rev-vdW-DF2 run on reaction Sc(C2H5)Cp2* + H* → ScCp2* + C2H6* on Al/Sc-terminated Al3Sc(111) finished: Sc-C bond length in the transition state (breaking bond) = 2.44 Å, forming C-H bond distance at the TS = 1.81 Å, modulus of the imaginary harmonic frequency of the transition structure on a rigid slab = 408 1/cm, net Bader charge on the adsorbate in the activated complex = -0.62 e, zero-point vibrational energy correction to the forward reaction barrier = -0.04 eV